Computed values

## ZnSnPAs (Cc)
HSE03 results
theoretical band gap: 0.8 eV

## Pd4Ni2Sn2Ge (palladium nickel tin germanide) (Pm)
optB88-vdW results
theoretical band gap: 0.0 eV

## HfGeO4 (Cmmm), (010) surface, 13.4 Å film
GGA-PBEsol results
theoretical band gap: 1.2 eV

## WSeTe (P63mc)
HSE06@PBE results
theoretical band gap: 1.2 eV

## Zn10S6TeSe3 (P1)
r²SCAN results
theoretical band gap: 2.3 eV

## GeSnO4 (P21/c)
HSE06@PBE results
theoretical band gap: 2.5 eV

## TiSnSi2O8 (P3)
GGA-PBEsol results
theoretical band gap: 3.6 eV

## Cd3HgMgSe5 (cadmium mercury magnesium selenide) (Cm)
GGA-PBEsol results
theoretical band gap: 0.4 eV

## Na2CuF4 (sodium copper fluoride) (P21/c)
GGA-PBEsol results
theoretical band gap: 0.9 eV

## chalcopyrite AgGaS2 (I-42d), (110) surface, 6.1 Å film
HSE06@PBE results
theoretical band gap: 3.0 eV
experimental value: bulk AgGaS2 (I-42d): band gap = 2.64 eV (300 K, direct, absorption)

## InI, (010) film, about 12 Å thick, with Na for the outermost In
HSE06@PBE results
theoretical band gap: 1.9 eV

## Re3Te2Se2Br (P-1)
PBE+D3(BJ) results
theoretical band gap: 0.6 eV

## LiGeSi(11-20) surface (R3m), 5.8 Å slab
r²SCAN+D3(BJ)-ATM results
theoretical band gap: 0.0 eV

## V2CSi (R-3m)
GGA-PBEsol results
theoretical band gap: 0.0 eV

## Sc3InN4 (Pm-3m)
HSE results
theoretical band gap: 1.5 eV

## ZrGe2SiO8 (Cmmm)
GGA-PBE results
theoretical band gap: 2.3 eV